Calculated properties

With r2SCAN meta-GGA, we obtain for interstitial F in Aurivillius-phase SrBi2Ta2O9 (Cmc21) (remark: the guest may have taken a host atom's site) a nearest-neighbor F-Ta distance (charge state +4) of 2.02 Å, a nearest-neighbor F-Ta distance (charge state +3) of 2.02 Å and a nearest-neighbor F-Ta distance (charge state +1) of 2.15 Å.